First-principles data

Within r2SCAN+rVV10, R3m InSe(0001) on Fm-3m PbS(100), fit 2 is found to have a work of separation per unit area of 0.293 J/m2, a closest atomic contact across the interface of 3.41 Å and a potential step due to the interface dipole of 0.116 eV.

corundum-type Cr₂O₃(0001) covered by orthorhombic GeS(100) was studied in r2SCAN+rVV10 with HSE06 band edges, where its Ev(GeS) - Ev(Cr₂O₃) equals 1.56 eV and its Ec(GeS) - Ec(Cr₂O₃) equals -1.30 eV.

cubic Cu₃VS₄(100) covered by tetragonal CsAuCl₃(001) was studied in r2SCAN+rVV10 with HSE06 band edges, where its Ev(CsAuCl₃) - Ev(Cu₃VS₄) equals -0.149 eV and its Ec(CsAuCl₃) - Ec(Cu₃VS₄) equals -1.31 eV.

Within r2SCAN+rVV10, cubic LuPd(110) on top of hexagonal MnSb(10-10) is found to have a work of separation per unit area of 1.84 J/m2, a closest atomic contact across the interface of 2.64 Å and a Φ(LuPd) − Φ(MnSb) of -1.11 eV.